Computed values

2H-molybdenum ditelluride, +1% biaxial strain in the (0001) plane
functional: DFT-LDA
energy relative to the unstrained cell: 2.516 meV/atom
mean in-plane stress, positive in tension: 1.602 GPa

SnSi2Ge3 [No. 44], -3% uniaxial strain along [010]
functional: MACE-MPA-0 (machine-learned potential)
energy relative to the unstrained cell: 6.086 meV/atom
uniaxial stress, positive in tension: -2.721 GPa